- LiBa2AuAs2 in P-6m2: PBEsol bulk modulus B0 49 GPa
- CoPt in P4/nmm: PBEsol a 2.672 Å, cell length c 7.213 Å, calculated density 16.38 g/cm^3, mean nearest-neighbor separation 2.519 Å [experimental value: CoPt (P4/mmm): density = 15.5 g/cm³ (permanent magnet grade)]
- MnCo4Pt in P2/m, uniaxially strained by +4.5% along [100], zero transverse strain: PBEsol+DMFT largest long-lived d-shell local moment in the paramagnetic state 3.428 μB, maximum instantaneous local moment of a d shell 3.620 μB
- YInOSe2 in P4/nmm: r²SCAN arithmetic mean of the Voigt and Reuss shear moduli 35.33 GPa, E_VRH 92.04 GPa, second-order elastic constant C11 138.8 GPa, second-order elastic constant C12 49.56 GPa, second-order elastic constant C13 49.98 GPa
- PdPbI6 in R-3m, +1.5% biaxial strain parallel to (0001): LDA (remark: doubtful: the average over energy may be far from the value at the Fermi level itself, and can even change the other way) density of states within about 0.2 eV of the Fermi energy 0.594 states/eV per atom
- Ir2Cu5 in R-3m: r²SCAN calculated band gap 0.00 eV
- Mg2LaTaO6 in R-3, at p = 2.5 GPa: LDA calculated minimum direct energy gap 4.266 eV
- Co3Pt2Fe3 in R-3m: EAM (force field) (remark: without LO-TO splitting) highest-frequency Γ mode without LO–TO splitting 291 cm⁻¹
- D019 MoCo3 in P63/mmc, -2% uniaxial strain along [1-100]: PBEsol density of states within about 0.2 eV of the Fermi energy 0.850 states/eV per atom, DOS spin polarization near EF 1.32 %, maximum atom-resolved spin moment 0.313 μB, strain energy 5.895 meV atom⁻¹, uniaxial stress σ (positive in tension) -8.480 GPa
- TlSnBi in R3m: PBEsol calculated density 8.833 g/cm^3, mean nearest-neighbor separation 3.098 Å, a 4.364 Å, cell length c 18.19 Å, avg. NN distance at the Tl site (6 neighbors) 3.363 Å
- Ca3LaRh4Sn8 in Cm: HSE06 calculated band gap 0.00 eV
- KCoO2 in P63/mmc: PET-OMat-S (machine-learned potential) (remark: without LO-TO splitting) highest-frequency Γ mode without LO–TO splitting 580 cm⁻¹
- LaLiCdAs2 in P3m1, -0.75% biaxial strain parallel to (0001): HSE06 electron band mass 0.42 m_e
- TiCr2NbO8 in C222, on the lattice of TiV2NbO8: HSE06 maximum atom-resolved spin moment 2.552 μB
- YSc2GaC in P4/mmm, on the lattice of YSc2AlC: MACE-MPA-0 (machine-learned potential) second-order elastic constant C44 63.11 GPa, polycrystalline Poisson's ratio ν (Hill average) 0.189, longitudinal acoustic velocity (polycrystalline average) 6.486 km s⁻¹, polycrystalline shear wave velocity 4.017 km s⁻¹, elastic-constant Debye temperature TD 488.1 K
- Ni2GeS4 in Fd-3m, -1.5% biaxial strain parallel to (001): PBEsol density of states within about 0.4 eV of the Fermi energy 0.646 states/eV per atom, strain energy 1.428 meV atom⁻¹, direction-averaged in-plane stress σip (positive for tension) -0.773 GPa